Simulation summary

Task: estimate the GGA-PBE result for Na3AlAs2 in Ibam, No. 72 (spin-unpolarized).
Answer: energy of formation -0.52 eV per atom

Task: estimate the r²SCAN+U result for Fe3O5 in Cmcm, No. 63.
Answer: energy of formation -1.51 eV per atom

Q: What does PET-OMat, harmonic, on a structure that the potential relaxed and DFT didn't give for AgNiPt2O6 in Immm, No. 71?
A: The lowest optical phonon at Γ (negative if imaginary) by a learned potential is 97 cm⁻¹, the highest phonon at Γ without the LO shift by a learned potential is 695 cm⁻¹, the lowest phonon among the waves that double the cell (negative if imaginary) by a learned potential is 30 cm⁻¹, the most imaginary phonon (negative, or 0 if there is none) by a learned potential is 0 cm⁻¹, the top of the phonon spectrum by a learned potential is 695 cm⁻¹ and the mean phonon frequency by a learned potential is 354 cm⁻¹.

Task: estimate the r2SCAN meta-GGA result for BaCdAs in Cmcm, No. 63.
Answer: density 5.41 g/cm³, cohesive energy 2.74 eV/atom and states at Fermi level 0.571 per eV per atom